When Y2AgZn3Ga4 (space group P-4m2) is calculated with r2SCAN meta-GGA, the permittivity at 633 nm (ε1) is -3.2 and the permittivity at 633 nm (ε2) is 23.

We ran r2SCAN meta-GGA on Fe2RhGa (space group F-43m) and found that its permittivity at 633 nm (ε1) is -7.2 and its permittivity at 633 nm (ε2) is 25.

We ran r2SCAN meta-GGA on Ta3RhIr2 (space group P4/mmm) and found that its permittivity at 633 nm (ε1) is 12 and its permittivity at 633 nm (ε2) is 17.

When MgGaGe (space group R-3m, #166) is calculated with r2SCAN meta-GGA, the permittivity at 633 nm (ε1) is 5.8 and the permittivity at 633 nm (ε2) is 29.